DFT results

Crystal & Space group & System & Method & Remark & Result \\
\hline
Mg2CuAl & - & film with its surfaces parallel to the (0001) planes, roughly 13 angstroms thick, using the ordered phase's crystallographic axes, outermost magnesium atoms replaced by zinc & DFT-HSE06 & - & electronic DOS in a window of about ±0.2 eV centered on the Fermi energy 0.254 states/eV per atom \\
Y2IrNi & Amm2 & (010) surface, 11.6 Å film & TM & - & electronic DOS in a window of about ±0.2 eV centered on the Fermi energy 0.731 states/eV per atom \\
Pt2Sn & I4/mmm & (100) surface, 5.9 Å film & DFT-HSE06 & - & electronic DOS in a window of about ±0.2 eV centered on the Fermi energy 0.412 states/eV per atom \\
ordered MoP1.5As0.5 & Cm & (010) facet, t_film = 4.7 Å & DFT-PBEsol & - & electronic DOS in a window of about ±0.2 eV centered on the Fermi energy 0.652 states/eV per atom \\
ordered Hf0.4Zr0.6C & C2/m & (100) facet, t_film = 9.5 Å & DFT-r2SCAN & - & electronic DOS in a window of about ±0.2 eV centered on the Fermi energy 0.447 states/eV per atom \\
V2W & P-3m1 & (10-10) facet, t_film = 7.3 Å & DFT-PBEsol & - & electronic DOS in a window of about ±0.2 eV centered on the Fermi energy 1.275 states/eV per atom \\
La2Pd2Ge & P4/mbm & (100) facet, t_film = 11.3 Å & DFT-PBEsol & doubtful & electronic DOS in a window of about ±0.2 eV centered on the Fermi energy 0.545 states/eV per atom \\
MoPt2Cu & P4/mmm & - & r²SCAN+SOC & - & electronic DOS in a window of about ±0.2 eV centered on the Fermi energy 0.536 states/eV per atom; mean Fermi speed 5.137 10⁵ m/s \\
Au5Cu & P4/mmm & (110) facet, t_film = 8.1 Å & HISS & - & electronic DOS in a window of about ±0.2 eV centered on the Fermi energy 0.241 states/eV per atom \\
Mn3Au4 & I4/mmm & (110) facet, t_film = 7.0 Å & GAM & not the ground state & electronic DOS in a window of about ±0.2 eV centered on the Fermi energy 0.560 states/eV per atom; spin polarization near the Fermi level -37.77 %; largest on-site spin moment 4.218 Bohr magnetons \\
Y5PtZn4 & P4/mmm & (110) facet, t_film = 10.0 Å & HSEsol & - & electronic DOS in a window of about ±0.2 eV centered on the Fermi energy 0.729 states/eV per atom \\
BaPd2Au & R-3m & (11-20) surface, 9.2 Å film & DFT-r2SCAN & - & electronic DOS in a window of about ±0.2 eV centered on the Fermi energy 0.349 states/eV per atom \\